Formula; Space group; Functional; Result
HgCd5Cl12; C2/m; r²SCAN+rVV10; "Hg 5d orbital occupancy per atom 10; centroid of the occupied Hg 5d PDOS (E_VBM = 0) -4.94 eV; Cd 4d orbital occupancy per atom 10; centroid of the occupied Cd 4d PDOS (E_VBM = 0) -6.57 eV; Cl 3p orbital occupancy per atom 5.6; centroid of the occupied Cl 3p PDOS (E_VBM = 0) -1.56 eV"
Ta₄V₂Si₅; Ibam, no. 72; r2SCAN meta-GGA; "Ta 5d orbital occupancy per atom 4.3; centroid of the occupied Ta 5d PDOS (E_F = 0) -3.08 eV; V 3d orbital occupancy per atom 4.1; centroid of the occupied V 3d PDOS (E_F = 0) -2.28 eV; Si 3p orbital occupancy per atom 2.9; centroid of the occupied Si 3p PDOS (E_F = 0) -4.35 eV"
NaScPo₂; R3̄m, no. 166; r²SCAN+rVV10; "Sc 3d orbital occupancy per atom 1.6; centroid of the occupied Sc 3d PDOS (E_VBM = 0) -2.23 eV; Po 6p orbital occupancy per atom 4.8; centroid of the occupied Po 6p PDOS (E_VBM = 0) -2.36 eV"
K6SbO5Br; F-43m; r²SCAN+rVV10; "K 3p orbital occupancy per atom 6.0; centroid of the occupied K 3p PDOS (E_VBM = 0) -13.24 eV; Sb 5s orbital occupancy per atom 0.7; centroid of the occupied Sb 5s PDOS (E_VBM = 0) -7.99 eV; Sb 5p orbital occupancy per atom 1.2; centroid of the occupied Sb 5p PDOS (E_VBM = 0) -4.66 eV"